{"compound": "bare Si(100), with buckled dimers (p(2×2))", "system": "C atom (bonded to O and 2 C, and to Si of the surface) of intact adsorbed acetone, coverage 0.85 per nm²", "method": "PBEsol ΔSCF on r2SCAN+rVV10 geometries", "remark": "not checked against measurements", "core-level C 1s binding-energy shift (relative to C bonded to O and 2 C in gaseous acetone) [eV]": -3.15}